Calculated properties

formula, symmetry, case, experiment, method, remark, total magnetic moment per atom [μB/atom]
Ag2NiCo, "P-6m2, No. 187", -, -, r2SCAN+rVV10, -, 0.58
In2Ti6C, "Fm-3m, No. 225", -, -, DFT-PBEsol, -, 0.23
PtMn2Cr, "Fm-3m, No. 225", at the lattice parameters of CrMn2Co, -, DFT-PBEsol, doubtful, 1.16
CrV2B6, "P6/mmm, No. 191", -, -, MS-PBEl, -, 0.13
ordered Fe2CoSn0.25Ge0.75, "P-43m, No. 215", -, -, DFT-PBEsol, -, 1.26
ULi2O3, "C2/m, No. 12", -, -, rMS-RPBEl, -, 0.33
CuGdSi, "P6_3/mmc, No. 194", "biaxially strained by -4.5% in the (10-10) plane, cell otherwise fixed", "unstrained CuGdSi (AlB2 type, P6/mmm): saturation moment per atom = 2.3 μB", DFT-PBEsol, -, 2.36
Ni5Si, Cmmm, spins ferromagnetic, -, TASK, -, 0.29
InAu2PdCo, "P3m1, No. 156", [0001] axis strained uniaxially by +2%, -, AM05, -, 0.00
NaAc2RuSe6, Fm-3m, -, -, DFT (LDA), not the ground state, 0.14
HfZrMoTiO8, P222, "+1.6% uniaxial strain along [010], other dimensions held", -, r2SCAN+D3(BJ), -, 0.17
OsHBr2Cl4, "C2/m, No. 12", "biaxially strained by -3% in the (100) plane, cell otherwise fixed", -, HSE06+D3, -, 0.38
Ni7Ta, "Fm-3m, No. 225", -, -, DFT-PBEsol, doubtful, 0.07
RhCo2Fe, "I-4m2, No. 119", -, -, DFT-PBEsol, -, 1.48
Cr3K2CsTe6, "C2/m, No. 12", magnetic moments reversed on every other (001) plane, -, DFT-HSE06, -, 0.00
ZrTa2Fe3, P4/mmm, spins ferromagnetic, -, DFT-r2SCAN, -, 0.37